Simulation summary

When monoclinic AgZnF4 (No. 14) is calculated with r2SCAN, the average Bader volume per Ag atom is 15.4 Å^3, the average Bader volume per Zn atom is 8.6 Å^3 and the average Bader volume per F atom is 13.3 Å^3. We ran r2SCAN on monoclinic KSO2Cl (No. 4) and found that its average Bader volume per K atom is 21.5 Å^3, its average Bader volume per S atom is 14.1 Å^3, its average Bader volume per Cl atom is 35.8 Å^3 and its average Bader volume per O atom is 19.5 Å^3.